Simulation summary

compound  space group  system  method  remark  result
reconstructed F-terminated amorphous Al2O3  -  recoil ejection of O from the surface, single recoil event of 10.96 eV, O knocked outward at 0° to the surface normal, starting 2.28 Å below the highest atom, 2 O-Al bonds to the substrate, 1.11 nm² supercell at 0 K  r2SCAN molecular dynamics  a learned potential made the glass  maximum force opposing ejection of the O atom 6.59 eV/Å; upward displacement of the O atom at maximum force 0.98 Å; outgoing angle θ_out measured from the normal as the O gets clear of the surface 47 deg; in-plane kinetic energy of O on leaving the surface 0.24 eV; slab kinetic energy as the O atom clears the surface 0.68 eV; maximum substrate atom displacement at the moment of O escape 0.35 Å
homogeneous gas-phase protolytic reaction between MoCl3I2 and HI producing MoCl2I3 and HCl  -  -  transition-state theory with Eckart tunneling on PW6B95-D3(BJ)//ωB97X-D3(BJ)  the same calculation in ωB97M-V missed its lab check on rates  log10(k∞/cm³ molecule⁻¹ s⁻¹) at 100 °C -16.5; log10(k∞/cm³ molecule⁻¹ s⁻¹) at 200 °C -15.9; log10(k∞/cm³ molecule⁻¹ s⁻¹) at 300 °C -15.6; log10(k∞/cm³ molecule⁻¹ s⁻¹) at 400 °C -15.3
polar orthorhombic (Pca21) Hf0.5Zr0.5O2 with Ca on 3.12% of the cation sites and W on 3.12% of the cation sites  -  mechanically free, single SQS configuration Hf15Zr15CaWO64, uniform polarization flip, spacer layers turn polar and polar layers turn into spacers  LDA  not checked against measurements  energy barrier for polarization reversal 47.4 meV per formula unit; ΔE between final and initial polarization states, E_final − E_initial, with dopants kept on their original sites -0.2 meV per formula unit; Ps = ΔP/2 along the c axis 56.0 μC/cm2
OH-terminated amorphous InGaZnO4 (6.9 OH nm⁻²)  -  band of the bend of OH bonded to two Zn (mixed with the bend of OH bonded to Al and In; bend of OH bonded to Ga; the higher in wavenumber of 2 such; one mode per cell) at the reacting site before the step O-AlCl2* + H2O → O-AlCl(OH)* + HCl (earlier: AlCl3 monomer binds at O-H and loses Cl as HCl), 1.2 nm² per periodic cell  r2SCAN+rVV10  not checked against measurements; one small patch, and a learned potential made the glass  absolute IR intensity A per cell (E-field perpendicular to the surface) 3.8 km/mol
reaction Ti(CH3CH(CH2)O)(CH3CH(CH3)O)3* → Ti(CH3CH(CH3)O)3* + CH3CH(CH2)O* on Si/Ti-terminated Ti5Si3(0001)  -  -  r2SCAN+rVV10//rev-vdW-DF2  the same calculation in rev-vdW-DF2 missed its lab check; run without spin, with rev-vdW-DF2's change with spin added; the program warned about an electronic state; the barrier may be too low, as DFT didn't follow the whole path  Ea from the adsorbed reactant 0.31 eV
amorphous ternary oxide containing gallium and zinc in a mole ratio of 1 to 1  -  O atom (neighbours Ga at 1.82 Å (which has 4 O), Ga at 1.93 Å (5 O), Zn at 2.01 Å (4 O); 1.91 Å from the defect) at an O vacancy (charge +2; the missing O was bonded to 2 Ga and 1 Zn; nearest metals Zn at 2.1 Å, Ga at 2.1 Å, Ga at 2.5 Å, Ga at 3.1 Å and Ga at 3.7 Å), spectrum broadened by 1 eV, photon energies calibrated using the experimental ZnO peak  r2SCAN with half a core hole  such values missed their lab check; a learned potential made the glass; includes a lasting rearrangement of the glass  O K-edge XANES onset energy at σ = 0.25 Mb 532.26 eV; O K-edge XAS intensity-weighted average energy (IWAE, 528–548 eV) 538.96 eV; energy position of peak 1 of 3 in the O K-edge X-ray absorption near-edge structure 536.4 eV; photon energy of O K-edge absorption peak 2 of 3 539.6 eV; O K-edge absorption peak energy (3rd of 3 peaks) 541.9 eV
α-quartz silicon(IV) oxide  No. 154  Ge_{Si}–Li_{i}, charge 0, spin 1/2, about C1 symmetry, nucleus: Si with 4 O at 1.61 to 1.63 Å, 3.3 Å from the atom with the most spin  HSE06  this charge is never the stable one; the isotropic part lacks core polarization  Fermi-contact hyperfine coupling a for silicon-29 -10.5 MHz; b(²⁹Si) (A∥ = a + 2b) -0.64 MHz
reaction Ru(acac)3* + O* → Ru(CH3C(O)CHC(CH2)O)(acac)2* + OH* on Ru(0001) precovered with 5.0 O per nm²  -  1.59 nm² cell, acac: acetylacetonate  rev-vdW-DF2  this method missed its lab check on clean surfaces' barriers  Ea relative to separately adsorbed reactants 0.95 eV